Formula  Symmetry  Theory  Remark  Result
orthorhombic La2SiO4Te  #57  r2SCAN meta-GGA  -  second-order elastic constant C44 50.4 GPa; second-order elastic constant C55 45.7 GPa; second-order elastic constant C66 42.5 GPa
orthorhombic La2Ga3  #63  r2SCAN meta-GGA  -  second-order elastic constant C44 27.1 GPa; second-order elastic constant C55 55.2 GPa; second-order elastic constant C66 30.0 GPa
skutterudite Sn3Ir2Se3  #148  r2SCAN meta-GGA  -  second-order elastic constant C11 179 GPa; second-order elastic constant C12 60.0 GPa; second-order elastic constant C13 69.8 GPa; second-order elastic constant C33 181 GPa; second-order elastic constant C44 68.0 GPa; second-order elastic constant C14 10.9 GPa
triclinic AuTeBr8  #2  r2SCAN+rVV10  -  second-order elastic constant C11 24.3 GPa; second-order elastic constant C12 9.7 GPa; second-order elastic constant C13 6.1 GPa; second-order elastic constant C22 20.3 GPa; second-order elastic constant C23 10.8 GPa; second-order elastic constant C33 17.4 GPa
orthorhombic La2Rh2AuSi3  #38  r2SCAN meta-GGA  -  second-order elastic constant C11 222 GPa; second-order elastic constant C12 86.3 GPa; second-order elastic constant C13 90.1 GPa; second-order elastic constant C22 195 GPa; second-order elastic constant C23 88.2 GPa; second-order elastic constant C33 187 GPa
orthorhombic CaMg2PtAl3Ge2  #38  r2SCAN meta-GGA  -  second-order elastic constant C44 46.8 GPa; second-order elastic constant C55 57.6 GPa; second-order elastic constant C66 60.8 GPa
monoclinic La2PtGa2  #12  r2SCAN meta-GGA  -  second-order elastic constant C11 78.4 GPa; second-order elastic constant C12 67.1 GPa; second-order elastic constant C13 41.9 GPa; second-order elastic constant C22 105 GPa; second-order elastic constant C23 67.6 GPa; second-order elastic constant C33 93.9 GPa
double perovskite La2ZnPtO6  -  r2SCAN meta-GGA  -  second-order elastic constant C46 -5.7 GPa
ScCo3Zn9  C2/m  r2SCAN meta-GGA  -  second-order elastic constant C11 208 GPa; second-order elastic constant C12 70.3 GPa; second-order elastic constant C13 66.6 GPa; second-order elastic constant C22 156 GPa; second-order elastic constant C23 113 GPa; second-order elastic constant C33 146 GPa
orthorhombic HoCoSn  #62  r2SCAN meta-GGA  -  second-order elastic constant C44 58.7 GPa; second-order elastic constant C55 55.7 GPa; second-order elastic constant C66 56.5 GPa
Li3TaO4  P2/c  r2SCAN meta-GGA  -  second-order elastic constant C11 199 GPa; second-order elastic constant C12 20.4 GPa; second-order elastic constant C13 77.9 GPa; second-order elastic constant C22 200 GPa; second-order elastic constant C23 77.5 GPa; second-order elastic constant C33 160 GPa
orthorhombic boron nitride  #42  r2SCAN+rVV10  elastically unstable  second-order elastic constant C44 -4.0 GPa; second-order elastic constant C55 361 GPa; second-order elastic constant C66 11.9 GPa